DFT results

We ran SOGGA on Co2PtPd in Pmmm and found that its mL (most magnetic element) is 0.076 Bohr magnetons. We ran PBEsol on Co2FeAl in Fm-3m (+0.8% biaxial strain in the (110) plane) and found that its mL (most magnetic element) is 0.050 Bohr magnetons, its total energy per atom referenced to zero strain is 1.755 meV/atom and its average in-plane stress (σxx + σyy)/2 (tensile > 0) is 3.310 GPa. When tetragonal MgCdCo2Ni2In2 in P-4m2, No. 115 (under 4 GPa) is calculated with r²SCAN (remark: doubtful), the mL (most magnetic element) is 0.072 Bohr magnetons. When tetragonal InMnRh2 in P4/mmm, No. 123 is calculated with WC, the mL (most magnetic element) is 0.033 Bohr magnetons. When tetragonal CoIr3 in I4/mmm, No. 139 (using the CoPt3 cell parameters) is calculated with r²SCAN (remark: doubtful), the mL (most magnetic element) is 0.042 Bohr magnetons. When cubic CrMn2Co in Fm-3m, No. 225 (+1.6% (110) biaxial strain) is calculated with PBEsol (remark: doubtful), the mL (most magnetic element) is 0.013 Bohr magnetons, the total energy per atom referenced to zero strain is 6.371 meV/atom and the average in-plane stress (σxx + σyy)/2 (tensile > 0) is 5.762 GPa. When orthorhombic CoNiAgCu in Pmm2, No. 25 (+0.5% uniaxial strain parallel to [001]) is calculated with LDA, the mL (most magnetic element) is 0.112 Bohr magnetons, the total energy per atom referenced to zero strain is 0.145 meV/atom and the tension-positive uniaxial stress is 0.916 GPa. When tetragonal YFeC2 in P4/nmm, No. 129 is calculated with rVV10, the mL (most magnetic element) is 0.030 Bohr magnetons, the Poisson's ratio (Voigt–Reuss–Hill average) is 0.286, the aggregate compressional wave velocity VP is 6.860 km/s, the polycrystalline transverse sound velocity is 3.757 km/s and the elastic-constant Debye temperature TD is 548.6 K. We ran PBEsol on tetragonal MnFeCoNi in I-4m2, No. 119 (under 6 GPa) and found that its mL (most magnetic element) is 0.042 Bohr magnetons. When Mn3Ge in Pm-3m (-3% uniaxial strain along [001]) is calculated with WC, the mL (most magnetic element) is 0.027 Bohr magnetons, the total energy per atom referenced to zero strain is 1.943 meV/atom and the tension-positive uniaxial stress is -1.765 GPa. We ran PBEsol on tetragonal Mn2AgAl3 in P4/mmm, No. 123 and found that its mL (most magnetic element) is 0.029 Bohr magnetons, its Poisson's ratio (Voigt–Reuss–Hill average) is 0.303, its aggregate compressional wave velocity VP is 5.868 km/s, its polycrystalline transverse sound velocity is 3.117 km/s and its elastic-constant Debye temperature TD is 433.2 K. We ran PBEsol on XA-type Fe2CoSi (+1% (001) biaxial strain) and found that its mL (most magnetic element) is 0.031 Bohr magnetons, its total energy per atom referenced to zero strain is 1.681 meV/atom and its average in-plane stress (σxx + σyy)/2 (tensile > 0) is 2.578 GPa. When TaMn2Ga in P4/mmm (+2.4% biaxial strain in the (001) plane) is calculated with PBEsol, the mL (most magnetic element) is 0.040 Bohr magnetons, the total energy per atom referenced to zero strain is 11.49 meV/atom and the average in-plane stress (σxx + σyy)/2 (tensile > 0) is 6.003 GPa. When tetragonal Ti2Mn2Ir2GaAl in P-4m2, No. 115 is calculated with LDA, the mL (most magnetic element) is 0.091 Bohr magnetons, the Poisson's ratio (Voigt–Reuss–Hill average) is 0.299, the aggregate compressional wave velocity VP is 5.921 km/s, the polycrystalline transverse sound velocity is 3.168 km/s and the elastic-constant Debye temperature TD is 449.1 K. When tetragonal MnGe2 in I4/mcm, No. 140 is calculated with r²SCAN (remark: doubtful), the mL (most magnetic element) is 0.014 Bohr magnetons. We ran LDA on CoNi in Pmma (at 10 GPa) and found that its mL (most magnetic element) is 0.067 Bohr magnetons.